- pyrochlore-type La2Zr2O7 (110) covered by orthorhombic ZrGeTe4 (010): r²SCAN+rVV10 with HSE06 band edges valence band step from La2Zr2O7 to ZrGeTe4 2.03 eV, conduction band step from La2Zr2O7 to ZrGeTe4 -2.88 eV